Computed values

Crystal  System  Theory  Remark  Result
the reaction MoO2Br2* → MoO2Br* + Br* on Mo(321) precovered with 10.8 O per nm²  1.11 nm² cell  RPBE//rev-vdW-DF2  the layer rearranges into a higher form than its reference, and a lower one may exist  forward barrier Ea,fwd, referenced to the adsorbed reactant 0.38 eV; TS energy vs. gas-phase reactant -0.68 eV
the reaction Al(CH3CH(CH2)CH3)3* → Al(CH3CH(CH2)CH3)2* + CH3CH(CH2)CH3* on Al/Ni-terminated NiAl(110) precovered with 1.8 acac per nm²  1.64 nm² cell, acac: acetylacetonate  rev-vdW-DF2  this method missed its lab check on clean surfaces' barriers  forward barrier Ea,fwd, referenced to the adsorbed reactant 0.25 eV; TS energy vs. gas-phase reactant -0.92 eV; change in transition-state energy from the clean surface, with both energies relative to the gas 0.25 eV
the reaction CH3OH* → CH3* + OH* on Ir(111) precovered with 1.9 hfac per nm²  1.61 nm² cell, hfac: hexafluoroacetylacetonate  optB88-vdW//rev-vdW-DF2  the same calculation in rev-vdW-DF2 missed its lab check on clean surfaces' barriers  forward barrier Ea,fwd, referenced to the adsorbed reactant 2.15 eV; TS energy vs. gas-phase reactant 1.15 eV
decomposition of surface-bound NH3 to surface-bound NH2 and H on Rh(111) with 11.9 coadsorbed F atoms per nm²  1.01 nm² of surface per periodic cell  RPBE//rev-vdW-DF2  -  forward barrier Ea,fwd, referenced to the adsorbed reactant 2.98 eV; change in transition-state energy from the clean surface, with both energies relative to the gas 0.48 eV
CH3CH2CH2(ads) → CH3CH2CH(ads) + H(ads) on clean Si-terminated ZrSi2(021), axes c < a < b  -  rev-vdW-DF2  this method missed its lab check  forward barrier Ea,fwd, referenced to the adsorbed reactant 1.03 eV
the reaction Al(N(CH3)2)2(iPr-amd)* → Al(N(CH3)2)2* + iPr-amd* on Al-terminated Ni2Al3(10-11)  iPr-amd: N,N'-diisopropylacetamidinate  RPBE//rev-vdW-DF2  -  forward barrier Ea,fwd, referenced to the adsorbed reactant 1.51 eV; TS energy vs. gas-phase reactant 1.28 eV
HCO(a) → CH(a) + O(a) on Ti5Si3(0001)-Si/Ti  -  rev-vdW-DF2  this method missed its lab check; the program warned about an electronic state  forward barrier Ea,fwd, referenced to the adsorbed reactant 0.41 eV
the reaction CuCl* → Cu* + Cl* on Al/Cu-terminated θ-CuAl2(101)  -  r²SCAN+rVV10//rev-vdW-DF2  the same calculation in rev-vdW-DF2 missed its lab check; it probably has a faster way to split  forward barrier Ea,fwd, referenced to the adsorbed reactant 0.06 eV; TS energy vs. gas-phase reactant -3.95 eV
the reaction SiI3OCH(CH3)2* → SiI2OCH(CH3)2* + I* on Si/Ti-terminated C54-TiSi2(131) (axes a < b < c)  -  r²SCAN+rVV10//rev-vdW-DF2  the same calculation in rev-vdW-DF2 missed its lab check; an adsorbate has partly split; it probably has a faster way to split; the top lies below the separated reactants or products  forward barrier Ea,fwd, referenced to the adsorbed reactant -0.01 eV
CO2(ads) → CO(ads) + O(ads) on Ru(10-15) with a preadsorbed CO density of 8.9 nm⁻²  1.35 nm² of surface per periodic cell  r²SCAN+rVV10//rev-vdW-DF2  the same calculation in rev-vdW-DF2 missed its lab check on clean surfaces' barriers; the layer rearranges into a higher form than its reference, and a lower one may exist; the search may have missed a lower arrangement of the layer  forward barrier Ea,fwd, referenced to the adsorbed reactant 0.80 eV; reverse activation barrier from the separately adsorbed products 1.26 eV; change in transition-state energy from the clean surface, with both energies relative to the gas 0.92 eV
dissociation of adsorbed Co(CH2CHCH2)(CO)3 into adsorbed Co(CO)3 and CH2CHCH2 on the Si-terminated CoSi2(111) surface precovered with 16.1 silicon atoms per nm²  1.49 nm² of surface per periodic cell  optB88-vdW//rev-vdW-DF2  the same calculation in rev-vdW-DF2 missed its lab check on clean surfaces' barriers  forward barrier Ea,fwd, referenced to the adsorbed reactant 1.17 eV; TS energy vs. gas-phase reactant 0.12 eV
CH3C(a) → CH2C(a) + H(a) on HfN(100)-Hf/N  -  RPBE//rev-vdW-DF2  -  forward barrier Ea,fwd, referenced to the adsorbed reactant 0.75 eV
reaction NiCp(NO)* → Ni(cyclo[CCHCHCHCH])(NO)* + H* on Si-terminated NiSi2(111) precovered with 15.6 Si per nm²  1.15 nm² of surface per periodic cell  RPBE//rev-vdW-DF2  the surface itself rearranges  forward barrier Ea,fwd, referenced to the adsorbed reactant 2.12 eV; TS energy vs. gas-phase reactant 2.07 eV; change in transition-state energy from the clean surface, with both energies relative to the gas 0.85 eV
step SiH2Cl2* → SiH2Cl* + Cl* on Cl-precovered NiSi(111) (Ni/Si termination, 6.9 Cl nm⁻²)  1.16 nm² of surface per periodic cell  r²SCAN+rVV10//rev-vdW-DF2  the same calculation in rev-vdW-DF2 missed its lab check on clean surfaces' barriers  forward barrier Ea,fwd, referenced to the adsorbed reactant 1.19 eV; TS energy vs. gas-phase reactant 0.81 eV
reaction Al(N(CH3)2)(hfac)* → Al(N(CH3)2)* + hfac* on Al/Cu-terminated η2-CuAl(001) (axes b < c < a)  hfac: hexafluoroacetylacetonate  RPBE//rev-vdW-DF2  the barrier may be too low, as DFT didn't follow the whole path  forward barrier Ea,fwd, referenced to the adsorbed reactant 1.44 eV
surface reaction RuCl(CO)_ads → RuCl_ads + CO_ads at the Al/Ru-terminated (110) surface of RuAl  -  rev-vdW-DF2  this method missed its lab check; the barrier may be too low, as DFT didn't follow the whole path; an earlier saddle may be higher  forward barrier Ea,fwd, referenced to the adsorbed reactant 0.40 eV